First-principles data

Within binary-encounter-Bethe (BEB) theory on G0W0 levels//ωB97X-D3(BJ), gaseous ReO(OH) (name: hydroxooxorhenium) (remark: not checked against measurements) is found to have a σ_ion (total, electron impact, 8 eV) of 0.00888 Å², a σ_ion (total, electron impact, 10 eV) of 0.333 Å², a σ_ion (total, electron impact, 12 eV) of 0.928 Å², a σ_ion (total, electron impact, 15 eV) of 2.01 Å², a σ_ion (total, electron impact, 20 eV) of 4.01 Å² and a σ_ion (total, electron impact, 30 eV) of 6.61 Å².
gaseous Co(CO)(NO)(SMe2) (name: carbonyl(dimethyl sulfide)(nitrosyl)cobalt) was studied in binary-encounter-Bethe (BEB) theory on Hartree-Fock orbitals with an ωB97M-V threshold (remark: not checked against measurements; its ionization threshold is unsure; spin-contaminated), where its σ_ion (total, electron impact, 8 eV) equals 0.190 Å², its σ_ion (total, electron impact, 10 eV) equals 0.548 Å², its σ_ion (total, electron impact, 12 eV) equals 1.06 Å², its σ_ion (total, electron impact, 15 eV) equals 2.13 Å² and its σ_ion (total, electron impact, 20 eV) equals 4.84 Å².
Within binary-encounter-Bethe (BEB) theory on G0W0 levels//ωB97X-D3(BJ), gaseous WH (name: tungsten monohydride) (remark: not checked against measurements) is found to have a σ_ion (total, electron impact, 8 eV) of 0.00141 Å², a σ_ion (total, electron impact, 10 eV) of 0.965 Å², a σ_ion (total, electron impact, 12 eV) of 2.10 Å², a σ_ion (total, electron impact, 15 eV) of 3.69 Å², a σ_ion (total, electron impact, 20 eV) of 5.52 Å² and a σ_ion (total, electron impact, 30 eV) of 7.30 Å².
gaseous SiH2(PMe3) (name: dihydrido(trimethylphosphine)silicon) was studied in binary-encounter-Bethe (BEB) theory on G0W0 levels//ωB97X-D3(BJ) (remark: not checked against measurements), where its σ_ion (total, electron impact, 8 eV) equals 0.259 Å², its σ_ion (total, electron impact, 10 eV) equals 1.17 Å², its σ_ion (total, electron impact, 12 eV) equals 2.43 Å², its σ_ion (total, electron impact, 15 eV) equals 4.57 Å², its σ_ion (total, electron impact, 20 eV) equals 8.95 Å² and its σ_ion (total, electron impact, 30 eV) equals 14.6 Å².